Calculated properties

With rev-vdW-DF2, we obtain for the band of the O-H stretch of OH bonded to two Zn (one mode per cell) at the reacting site before the step O-H* + TiCl4 → O-TiCl3* + HCl on amorphous InGaZnO4 with 6.9 OH/nm² (1.2 nm² per periodic cell) (remark: one small patch, and a learned potential made the glass) an average length of the stretching bonds of 0.982 Å.
Calculations on a surface Hf atom (bonded to 6 O and N, and to F of the adsorbate; 1.6 Å below the adsorbate-free surface's top heavy atom) beside intact adsorbed MoF6 on aminated monoclinic HfO2(001) (bridging NH2: 3.8 nm⁻², bridging OH: 3.8 nm⁻²) (at a coverage of 0.95/nm²) with r2SCAN ΔSCF on r2SCAN+rVV10 geometries (remark: its lab check passed, but had no case like this; the surface is metastable, as it has a lower form; at best metastable, as a reacted form is lower; less sure for a transition metal in a compound) yield an EB(Hf 4f7/2) − EB(substrate Hf 4f7/2) of 0.41 eV, an initial-state term of ΔEB(Hf 4f7/2) relative to the substrate line of 0.35 eV and a final-state contribution to the Hf 4f7/2 core-level shift relative to the substrate peak of 0.06 eV.
Calculations on the Ga PKA in Ga1 Sb1 (space group F-43m) (PKA coordinated by 4 Sb, 144-atom supercell, 0 K, recoil direction [-1 -0.72 0.65], 11° from the direction to a bonded neighbor, impact parameter 0.5 Å with the Sb atom 2.6 Å ahead, single trajectory, PKA energy 15.7 eV) with r2SCAN molecular dynamics (remark: the pseudopotentials are a few % off in the closest collision) yield a displacement of the primary knock-on atom from its lattice site at 6.44 fs of 0.42 Å, a displacement of the primary knock-on atom from its lattice site at 8.21 fs of 0.53 Å, a displacement of the primary knock-on atom from its lattice site at 11.93 fs of 0.75 Å, a displacement of the primary knock-on atom from its lattice site at 19.01 fs of 1.06 Å, a displacement of the primary knock-on atom from its lattice site at 28.6 fs of 1.15 Å and a displacement of the primary knock-on atom from its lattice site at 40 fs of 1.11 Å.
With RPBE on r2SCAN+rVV10 geometries, we obtain for a shorted FeCAP made of (001)-oriented Pca21 HfO2 and Mo(110) electrodes (8 cation planes thick, bcc Mo strained to fit the film, abrupt single-domain model, polarization counted from cubic fluorite, with 1 O added for each outermost cation at its top interface, polarized toward the top interface) (remark: not checked against measurements; an energy is sensitive to the k-mesh; includes any change in the interface's reconstruction) an energy relative to the stoichiometric interface (O2 reference at 0 K, uncorrected) of -3.36 eV per O added.
Calculations on a missing B atom neighboring Si replacing B in zinc blende BN (lowest-energy configuration for each charge state) with HSE06 (remark: not checked against measurements) yield a change in defect formation energy at -1.5% volumetric strain under hydrostatic deformation, charge state 0 of 288 meV, a change in defect formation energy at +1.5% volumetric strain under hydrostatic deformation, charge state 0 of -291 meV, a change in defect formation energy at -2% biaxial strain in the (001) plane, most favorable orientation, charge state 0 of 374 meV, a change in defect formation energy at +2% biaxial strain in the (001) plane, most favorable orientation, charge state 0 of -722 meV, a ΔE_form (-1% strain, uniaxial stress ∥ [110], q = 0, most stable orientation) of 101 meV and a ΔE_form (+1% strain, uniaxial stress ∥ [110], q = 0, most stable orientation) of -190 meV.
With r2SCAN on r2SCAN+rVV10 geometries, we obtain for intact adsorbed bis(N,N'-diisopropylacetamidinato)magnesium on (101)-oriented α-cristobalite SiO2 with a single-silanol surface concentration of 4.9 × 10¹⁴ cm⁻² (at a coverage of 0.61/nm²) (remark: at best metastable, as a reacted form is lower) an E_vac(with adsorbate) − E_vac(without adsorbate) of -0.63 eV.
Calculations on fluorine grain-boundary diffusion along the CSL Σ5 (310)[001] symmetric tilt boundary in face-centred cubic rhodium with PBEsol (remark: the same calculation in r2SCAN missed its lab check) yield a segregation energy referenced to the solute's lowest-energy site in bulk Rh (negative values favor segregation) of -1.56 eV.
With HSE06 ΔSCF on r2SCAN geometries, we obtain for a missing O atom neighboring N replacing O in zircon-type ZrSiO4 (charge +3, atom: N with 1 O at 1.56 Å, 1 Si at 1.81 Å and 2 Zr at 2.25 to 2.38 Å, part of the defect) (remark: such values missed their lab check) a N 1s BE shift referenced to the nitrogen-on-oxygen defect with charge -1 of 5.30 eV.
Calculations on an O atom (bonded to 4 Zn; 3.44 Å from the defect) at an O vacancy (charge 0; the missing O was bonded to 4 Zn; nearest metals Zn at 1.6 Å, Zn at 1.9 Å, Zn at 1.9 Å, Zn at 3.0 Å and In at 3.6 Å) in amorphous In-Ga-Zn-O (In:Ga:Zn = 1:1:4) with HSE06 on r2SCAN geometries (remark: such values missed their lab check; a learned potential made the glass) yield a ¹⁷O quadrupolar coupling constant C_Q of 2.30 MHz.
With r2SCAN ΔSCF, we obtain for a Zn atom (neighbours O at 1.95, 1.97, 2.01 and 2.03 Å; nearest metal Zn at 3.06 Å) in amorphous In-Zn-O with In:Zn = 1:2 (undefected host, quenched structure no. 6) (remark: not checked against measurements; a learned potential made the glass) a XPS chemical shift ΔEb of the Zn 2p level relative to its mean in the defect-free film of -0.01 eV.
Calculations on the gas-phase dissociative electron attachment e⁻ + Co(CO)2(NO)(NMe3) → Co(CO)2(NMe3)⁻ + NO with r2SCAN-D4//ωB97X-D3(BJ) (remark: not checked against measurements; the double hybrid and the other functionals disagree) yield a thermochemical threshold Eth(0 K) of 1.68 eV.
Calculations on SiH2(CH3)2* → SiH(CH3)2* + H* on W(110) with rev-vdW-DF2 (remark: not checked against measurements) yield a reaction energy with each species adsorbed separately of -0.24 eV.
Calculations on a Cl adatom on Au(100) with r2SCAN+rVV10 yield a minimum adatom–Au distance at the TS of the lowest-barrier hop of 2.49 Å, a Δz from the clean surface's topmost atom, at the saddle point of the hop with the lowest activation energy of 1.84 Å, a QTAIM (Bader) charge at the saddle point of the lowest-barrier hop of -0.46 e and an abs(μ_spin) on the adatom (Hirshfeld, easiest-hop saddle) of 0.00 μB.
Calculations on substrate-free 1L 2H-WSe2 containing an intralayer Ru interstitial with r2SCAN+rVV10 (remark: the same atoms are lower as another defect; not checked against measurements) yield a charge-neutral formation energy, hcp Ru reference of 4.79 eV.
Calculations on Pb replacing Zn in zinc blende ZnS (lowest-energy configuration for each charge state) with r2SCAN (remark: not checked against measurements) yield a defect relaxation volume in charge state +2 at EF = E_VBM of 23.5 Å3, a relaxation volume at charge +2, Fermi level at the bottom of the conduction band of 42.3 Å3, a formation energy shift per percent of tensile biaxial (001) strain, q = +2, at EF = EV of -93 meV/% and a dE^f/dε under [110] uniaxial tension, charge state +2, EF = EV of -48 meV/%.
Calculations on the band of the umbrella of CH3 bonded to N (mixed with the antisymmetric deformation of CH3 bonded to Si; 2 modes per cell) at the reacting site after the step SiMe3(NMe2) → SiMe3* + NMe2* on bare GaAs(110) (1.4 nm² cell) with r2SCAN+rVV10 (remark: the product may have lower forms) yield a harmonic vibrational frequency (intensity-weighted average) of 1430 cm^-1 and a ν̃_harm with H replaced by ²H of 1072 cm^-1.
With r2SCAN-D4/SMD//B3LYP-D4, we obtain for the aqueous cleavage of the Zn-S bond of Zn(OH)(H2O)2-SH (a cluster model of ZnS) by HBr (3 further explicit waters, etchant at 1 mol/L, its parts already together, direct path with no adduct) (remark: this method missed its lab check; the metal has fewer neighbors than in many solids, so may react far more easily than its film; the metal may hold too few waters; ωB97M-V's barriers on metals are below measured ones) a Gibbs energy of activation at 25 °C taken as the largest increase from the reactants or any preceding minimum on or off the reaction path of 62.9 kJ/mol and a lg(k/s⁻¹) per bond from Eyring theory at 25 °C and c(preassociated etchant) = 1 mol/L of 1.8.
With r2SCAN, we obtain for Hf0.5Zr0.5O2:(Sr,Ta) in the polar Pca2₁ phase, on 6.25% and 12.5% of cation sites respectively (no applied stress, random alloy modelled by one Hf13Zr13Ta4Sr2O64 SQS, single-domain, axis convention: 1 the longest axis, 3 parallel to P on the fluorite-referenced branch) (remark: not checked against measurements) a piezoelectric coefficient d33 of -0.5 pm/V, a piezoelectric coefficient d31 of -7.1 pm/V, a piezoelectric coefficient d32 of -3.1 pm/V, a piezoelectric coefficient d15 of -3.9 pm/V, a piezoelectric coefficient d24 of 11.5 pm/V and a d33,f with in-plane substrate clamping, along c of -3.19 pm/V.
Calculations on a Zn atom (bonded to 5 O; to 4 O without the defect; 3.83 Å from the defect) at an O vacancy with one H 2.2 Å away (charge -1; as H on metal; the missing O was bonded to 2 In and 1 Zn; the metals nearest to the vacant site are Zn at 1.7 Å, In at 1.7 Å, In at 1.9 Å, Zn at 3.1 Å and Zn at 3.5 Å) in amorphous In-Zn oxide (In:Zn = 1:1) with r2SCAN (remark: such values missed their lab check; a learned potential made the glass; it may ionize in a larger cell; metals trap two of the electrons, and in HSE06 such forms are almost never as stable as charge +1) yield a ⁶⁷Zn quadrupole coupling constant (C_Q) of -37.8 MHz and a η (EFG) of 0.33.
Calculations on an O atom (bonded to 2 Ga and 1 Zn; 3.05 Å from the defect) at interstitial H (charge -1; as a hydroxyl; nearest metals Ga at 2.3 Å, Zn at 2.4 Å, Ga at 2.6 Å, Ga at 3.1 Å and Zn at 3.2 Å) in amorphous Ga-Zn oxide (Ga:Zn = 5:1) with r2SCAN (remark: such values missed their lab check; a learned potential made the glass; metals trap two of the electrons) yield a ¹⁷O quadrupolar coupling constant C_Q of 4.69 MHz and a η (EFG) of 0.86.
With rev-vdW-DF2, we obtain for the reaction RuF5* → RuF4* + F* on Ru/Si-terminated CsCl-type RuSi(110) precovered with 10.3 F per nm² (slab cell with a surface area of 0.97 nm²) (remark: this method missed its lab check on clean surfaces' barriers; the layer has a lower arrangement that the search missed; the surface itself rearranges; counts from the reactant's rearranged layer; the top may be too high, as its layer is in a higher form than the reactant's; the search may have missed a lower arrangement of the layer; may include a further rebuilding of the surface; the layer is metastable; no saddle was found on the path) a ΔE_max of the proposed path (covered − clean surface, gas-phase reference) of -0.11 eV.
Calculations on thermal ALD of Mo on Mo(111) from MoO2(acac)2, then N2H4 (doses: 10 Pa for 2 s then 100 Pa for 10 s, with 5 s purges, acac: acetylacetonate) with a mean-field microkinetic model on r2SCAN+rVV10//rev-vdW-DF2 (worse than guessing on published processes) (remark: this model missed its lab check; the precursor already loosens a ligand as it lands; the model has no sink for the precursor's carbon, so any that stays limits growth; saturation is unsure, as dense layers rebuild the surface; no growth of Mo, with solid C favoured; that may be false, as this functional puts deposition too far uphill) yield a net number of Mo atoms deposited per unit area per cycle at 100 °C of 0.00 atoms/nm² and a net number of Mo atoms deposited per unit area per cycle at 200 °C of 0.00 atoms/nm².
With harmonic transition-state theory on r2SCAN+rVV10//rev-vdW-DF2, we obtain for the surface reaction CH2CCHC(a) → CHCCHC(a) + H(a) on the Si termination of HfSi(210) (unit cell axes b < c < a) (remark: the same calculation in rev-vdW-DF2 missed its lab check on barriers) a log10 of the forward rate constant in s⁻¹ at 200 °C of -1.0, a log10 of the forward rate constant in s⁻¹ at 300 °C of 1.5, a log10 of the forward rate constant in s⁻¹ at 400 °C of 3.2 and a log10(k_rev/s⁻¹) at 300 °C, per site at unit coverages of 6.6.
Calculations on Ta replacing Ti in B2 Ti1 (space group P6/mmm) with r2SCAN yield a net Bader charge of tantalum of 1.55 e, a μ(Ta) of 0 μB, a V_rel of 1.7 Å3, a shortest tantalum-boron distance of 2.40 Å and a shortest tantalum-titanium distance of 3.03 Å.
With ωB97M(2) with measured sublimation enthalpies and rev-vdW-DF2's formation energy of the solid, we obtain for the overall reaction Ni(CH2CHCH2)2(g) + 2 Si2H6(g) = NiSi2(s) + 2 SiH3CH2CHCH2(g) + 3 H2(g) (remark: the same calculation in ωB97M-V missed its lab check) a ΔH_rxn(298 K) of -1.99 eV.
Calculations on the reaction N-H* + YCp3 → N-Y(C5H5)2* + CpH (first ligand exchange) on β-Si3N4(0001) with NH2 at 6.0 × 10¹⁴ cm⁻² and NH at 6.0 × 10¹⁴ cm⁻² (A_cell = 1.50 nm²) with HSE06-D3(BJ)//r2SCAN+rVV10 with a ωB97M-V cluster correction (remark: r2SCAN+rVV10 missed its lab check on barriers) yield a transition-state energy above the adsorbed reactants of 1.95 eV, a transition-state energy relative to the separated reactants of 0.77 eV, an Ea,rev (from adsorbed products) of 0.88 eV and an overall barrier height including desorption, max(Ej − Ei) over all states i and later states j of 1.95 eV.
Calculations on Y on Al's site next to interstitial O in alpha-Al2O3 (space group R-3c) (charge +2, spin 1, about C1 symmetry, nucleus: O with 3 Al at 1.80 to 1.89 Å and 1 Y at 2.21 Å, 2.16 Å from the atom with the most spin) with HSE06 yield an a_iso(¹⁷O) of -25.3 MHz, an anisotropic ¹⁷O hyperfine coupling constant b (A∥ = a + 2b) of -18.9 MHz, an e²qQ/h for ¹⁷O of 3.04 MHz, a quadrupole asymmetry parameter of 0.89, a N↑ − N↓ in the atom's Voronoi cell of 0.219 electrons and a s contribution to the site's PAW-sphere spin magnetisation of 0.008 electrons.
With HSE06 + transition-state theory with a kT/h prefactor, we obtain for an As dangling bond (backed by two Ga and one Al) near the interface of Al2O3 on As-terminated GaAs(001) (1.0 Å into the GaAs from interface 2, the lower As-terminated (001) face of GaAs against Al2O3, total charge 0, reaction: As-H + H2O → As-OH + H2) (remark: one path at one site in one model; more than one step, with one saddle converged; not checked against measurements) a log10 kf (kf in s⁻¹, ZPE-corrected) at 125 °C of -20.8, a log10 kf (kf in s⁻¹, ZPE-corrected) at 400 °C of -6.8, a base-10 logarithm of the reverse rate constant (s⁻¹) including zero-point energy at 125 °C of -23.4 and a base-10 logarithm of the reverse rate constant (s⁻¹) including zero-point energy at 400 °C of -8.3.
Calculations on the ligand exchange Ir(acac)(COD) + BCl3 → Ir(COD)Cl + BCl2OC(CH3)(CHC(CH3)(O)) in the gas phase (acac: acetylacetonate, cod: 1,5-cyclooctadiene) with ωB97X-D3(BJ) yield a singlet TS entropy with respect to the isolated reactants (step 1 of 2, 298 K, 1 bar) of -174.1 J/(mol K) and a ZPE correction to the TS enthalpy relative to the isolated reactants (singlet surface, step 1 of 2) of 0.3 kJ/mol.
Calculations on near-interface As_Ga in the pseudomorphic In0.5Ga0.5As/InP(001) heterostructure (8.1 Å into the In0.5Ga0.5As from interface 1, site bonded to 4 As) with TASK (remark: one site in one model; shallow levels aren't counted) yield a stable charge state at the VBM of In0.5Ga0.5As of 2 e and a most stable defect charge when the Fermi energy is at the bottom of the In0.5Ga0.5As conduction band of 0.00 e.
With rev-vdW-DF2 on r2SCAN+rVV10 geometries, we obtain for the reaction P-O + H2S → P-SH + H-O of one molecule with one P-O bond in borophosphosilicate glass with three B and two P to 14 Si (modelled as Si28B6P4O75) (at one 1.56 Å bond picked as typical, with the attacked P bonded to 4 O, and the leaving O to 1 P and 1 Si at an angle of 134° to the bond) (remark: not checked against measurements; the glass is a bond-switching model) a ΔE(free molecule + empty glass → pre-reaction complex) of 0.57 eV.
Calculations on Nb replacing Zr in m-ZrO2 (overall spin moment 0 μB when the defect charge is +1, 1 μB when it is 0) with r2SCAN (remark: such energies were too low in their lab check) yield a classical (Franck-Condon) emission energy for radiative electron capture at charge +1 of 0.19 eV and a vertical defect-to-conduction-band transition energy, initial charge 0 of 1.73 eV.